Computed values

Q: What does PBE give for the neutral In vacancy in calcite-type InBO3 (supercell of 40 atoms)?
A: The total magnetic moment per cell is 3 μ_B and the largest single-site spin moment (m_max) is 0.184 μ_B.

Task: estimate the r2SCAN+rVV10 result for a N-on-O substitution (site 2 of 3) in MnAlO3 [No. 2] (1 out of 18).
Answer: total magnetic moment per cell 1 μ_B and largest single-site spin moment (m_max) 3.219 μ_B

Q: What does PBE give for the neutral Si vacancy (site 3 of 3) in HfSi3O8 [No. 3] (supercell of 24 atoms)?
A: The total magnetic moment per cell is 3.999 μ_B and the largest single-site spin moment (m_max) is 0.440 μ_B.

Q: What does LDA give for a Bi-on-Ni substitution in MnNiF4 [No. 65] (1 out of 4)?
A: The total magnetic moment per cell is 15 μ_B and the largest single-site spin moment (m_max) is 4.539 μ_B.